Calculated properties

amorphous SiO2 with 4.1 OH per nm², reaction O-H* + Al(iBu)3 → O-Al(iBu)2* + isobutane (Al(iBu)3 = triisobutylaluminium), 1.45 nm² cell, gas at 10 Pa by transition-state theory on rev-vdW-DF2//r2SCAN+rVV10 (remark: this method missed its lab check on sticking probabilities; one patch of a glass that a learned potential made; the adsorbed and transition states count from slightly different forms of the surface; the reference surface relaxed to a lower form; the slab has a lower form) → common logarithm of the net per-site reaction rate in s⁻¹ at 150 °C, competition from other reactions ignored 4.3, common logarithm of the net per-site reaction rate in s⁻¹ at 250 °C, competition from other reactions ignored 4.2, common logarithm of the net per-site reaction rate in s⁻¹ at 350 °C, competition from other reactions ignored 3.8, common logarithm of the net per-site reaction rate in s⁻¹ at 450 °C, competition from other reactions ignored 3.0